First-principles data

1. amorphous gallium zinc oxide with an atomic Ga:Zn ratio of 5:1, Ga atom (bonded to 4 O; 3.82 Å from the defect) at an O vacancy (charge +2; the missing O was bonded to 2 Ga and 1 Zn; nearest metals Ga at 2.0 Å, Ga at 2.1 Å, Zn at 2.5 Å, Ga at 3.6 Å and Zn at 3.7 Å): r²SCAN (remark: such values missed their lab check; a learned potential made the glass) quadrupole interaction constant C_Q of the ⁷¹Ga nucleus -28.5 MHz, ηQ 0.44